We ran r2SCAN+rVV10 on Zn/Ag(111) (single adatom, B step, triangular microfacet) and found that its minimum Ag distance at the step's foot is 2.58 Å, its qB at the foot of the step is 0.21 e and its magnitude of the Hirshfeld spin moment at the step's foot is 0.00 μB.